With TASK, we obtain for an O vacancy with added N near the interface of orthorhombic Hf0.5Zr0.5O2(100) on amorphous SiO2 (0.7 Å into the orthorhombic Hf0.5Zr0.5O2 from interface 1) (remark: one site in one model; includes a wider rearrangement of the stack; the same calculation in HSE06 missed its lab check) a transition level above valence band of orthorhombic Hf0.5Zr0.5O2 (+3/+1) of 1.74 eV and a transition level above valence band of orthorhombic Hf0.5Zr0.5O2 (+1/-1) of 1.93 eV.